Crystal	Space group	Functional	Remark	Result
LaGa2(0001) (P6/mmm)/BeAl2O4(100) (Pnma) interface	-	r2SCAN+rVV10	this method failed a lab check: work of separation	interfacial work of separation 2.02 J/m²
MgCl2 on SnS	-	r2SCAN+rVV10 with HSE06 band edges	this method failed a lab check: barrier for holes	ΔE_v (SnS relative to MgCl2) 4.21 eV
Zn–Ge(111) interface	-	r2SCAN with HSE06 band edges	-	n-SBH 0.683 eV; p-SBH -0.0307 eV
Cu2MoO5	C2/m, #12	r2SCAN	-	V/N 13.3 Å^3/atom
ZnAs2(100) (P21/c)/HgF2(100) (Fm-3m) interface	-	r2SCAN+rVV10	-	interfacial work of separation 1.34 J/m²; shortest nearest-neighbor distance across the interface 2.01 angstrom; dipole potential step across the interface -2.90 eV
CdSnAs2(110) (I-42d) contacted by Co(10-11) (P63/mmc)	-	r2SCAN+rVV10 with HSE06 band edges	this method failed a lab check: a barrier's change between two metals on one substrate	n-SBH -0.387 eV; p-SBH 0.578 eV
I4/mmm In(101) on Cmcm YSi(010), fit 2	-	r2SCAN+rVV10	-	interfacial work of separation 1.59 J/m²; shortest nearest-neighbor distance across the interface 3.17 angstrom; ΔΦ (In relative to YSi) 1.52 eV
ordered Ba3Sb0.5P1.5	I-42d, #122	r2SCAN+rVV10	-	modulus of rigidity (G) 16 GPa; modulus of elasticity 40 GPa
Ba3Nb2O8(0001) (R-3m)/RbDyO2(0001) (R-3m) interface	-	r2SCAN+rVV10	-	interfacial work of separation 0.722 J/m²; shortest nearest-neighbor distance across the interface 2.69 angstrom; dipole potential step across the interface 1.52 eV
WO3(001) (P4/nmm) deposited on Rh2O3(100) (Pbcn)	-	r2SCAN+rVV10 with HSE06 band edges	-	ΔE_v (WO3 relative to Rh2O3) -1.17 eV; ΔE_c (WO3 relative to Rh2O3) -2.07 eV
P63mc AlN(10-10) on P4/mmm Ca3BN3(110), fit 2	-	r2SCAN+rVV10 with HSE06 band edges	-	ΔE_v (AlN relative to Ca3BN3) -2.27 eV; ΔE_c (AlN relative to Ca3BN3) 2.09 eV
InSb(110) (F-43m)/SrTiO3(110) (Pm-3m) interface, lattice match 2	-	r2SCAN+rVV10	-	interfacial work of separation 0.400 J/m²; shortest nearest-neighbor distance across the interface 2.04 angstrom; dipole potential step across the interface -0.118 eV
NaCl(100) (Fm-3m)/SrF2(110) (Fm-3m) interface	-	r2SCAN+rVV10	-	interfacial work of separation 0.626 J/m²; shortest nearest-neighbor distance across the interface 2.38 angstrom; dipole potential step across the interface 1.62 eV
Ti3AlC(100) (Pm-3m)/SrCaSi(001) (Pnma) interface	-	r2SCAN+rVV10	this method failed a lab check: work of separation	interfacial work of separation 1.73 J/m²
R-3c AlF3(01-12) on Pnnm FeAs2(010)	-	r2SCAN+rVV10 with HSE06 band edges	-	ΔE_v (AlF3 relative to FeAs2) -5.92 eV; ΔE_c (AlF3 relative to FeAs2) 3.50 eV
Nb5Te4(110) (I4/m)/SrGa4(103) (I4/mmm) interface	-	r2SCAN+rVV10	-	interfacial work of separation 0.917 J/m²; shortest nearest-neighbor distance across the interface 2.79 angstrom; ΔΦ (Nb5Te4 relative to SrGa4) 0.117 eV
LaLuO3(100) (Pnma) deposited on NaInS2(10-14) (R-3m)	-	r2SCAN+rVV10 with HSE06 band edges	-	ΔE_v (LaLuO3 relative to NaInS2) -1.04 eV; ΔE_c (LaLuO3 relative to NaInS2) 2.71 eV
BaSe3(100) (P-421m) deposited on WSe2(0001) (P63/mmc)	-	r2SCAN+rVV10 with HSE06 band edges	-	ΔE_v (BaSe3 relative to WSe2) -0.688 eV; ΔE_c (BaSe3 relative to WSe2) -0.246 eV
Fm-3m LaMg3(110) on Fm-3m CaF2(110)	-	r2SCAN+rVV10	-	shortest nearest-neighbor distance across the interface 2.49 angstrom; dipole potential step across the interface 1.80 eV
Ir2P(111) (Fm-3m)/HfSe2(0001) (P-3m1) interface	-	r2SCAN+rVV10	this method failed a lab check: work of separation	interfacial work of separation 1.37 J/m²
Ag2F(10-10) (P-3m1)/CaSe(100) (Fm-3m) interface	-	r2SCAN+rVV10	-	shortest nearest-neighbor distance across the interface 2.19 angstrom; dipole potential step across the interface 0.785 eV
Fm-3m LiF(100) on P42/nmc ZrO2(001), fit 2	-	r2SCAN+rVV10	-	interfacial work of separation 0.550 J/m²; shortest nearest-neighbor distance across the interface 1.93 angstrom; dipole potential step across the interface -1.10 eV
Sb(0001) contact to 1L-GaTe	-	r2SCAN+rVV10	-	work of separation without relaxation 0.210 J/m²; vertical distance between the monolayer and the surface 3.72 angstrom; contact work function 4.07 eV; vacuum level shift on adding the 2D layer -0.118 eV
Pt2B	P63/mmc, #194	r2SCAN	-	work of adhesion to MgO(001) (r2SCAN) 0.50 J/m²; interface energy with MgO(001) (r2SCAN) 2.20 J/m²; r2SCAN wetting ratio W_a/W_c on MgO(001) substrates 0.16
As2Te3(001) (C2/m)/V2O5(001) (P21/m) interface	-	r2SCAN+rVV10	-	interfacial work of separation 0.349 J/m²; shortest nearest-neighbor distance across the interface 2.53 angstrom; dipole potential step across the interface -2.29 eV
P-6m2 InSe(0001) on P-3m1 Ge2As2Te5(0001)	-	r2SCAN+rVV10	-	interfacial work of separation 0.284 J/m²; shortest nearest-neighbor distance across the interface 3.95 angstrom; dipole potential step across the interface 0.139 eV
HfO2(100) (P42/nmc) deposited on TiO2(112) (I41/amd)	-	r2SCAN+rVV10 with HSE06 band edges	-	ΔE_v (HfO2 relative to TiO2) 0.569 eV; ΔE_c (HfO2 relative to TiO2) 3.28 eV
YAg(110) (Pm-3m)/HfS2(0001) (P-3m1) interface	-	r2SCAN+rVV10	this method failed a lab check: work of separation	interfacial work of separation 1.55 J/m²
AlSb(110) (F-43m) deposited on InGaSb2(100) (P-4m2) [zincblende (110)], lattice match 2	-	r2SCAN+rVV10 with HSE06 band edges	-	ΔE_v (AlSb relative to InGaSb2) -0.634 eV; ΔE_c (AlSb relative to InGaSb2) 0.808 eV
P-3m1 Pr2O2Se(01-11) on Pm-3m BaSnO3(100)	-	r2SCAN+rVV10	-	interfacial work of separation 1.77 J/m²; shortest nearest-neighbor distance across the interface 2.09 angstrom; dipole potential step across the interface -0.338 eV
Fe3Si(110) (Fm-3m)/NdCd(110) (Pm-3m) interface	-	r2SCAN+rVV10	-	interfacial work of separation 3.10 J/m²; shortest nearest-neighbor distance across the interface 2.75 angstrom; ΔΦ (Fe3Si relative to NdCd) 1.28 eV
Pd2Si(11-21) (P-62m)/BaSb2O6(11-20) (P-31m) interface	-	r2SCAN+rVV10	-	shortest nearest-neighbor distance across the interface 1.60 angstrom; dipole potential step across the interface -0.0892 eV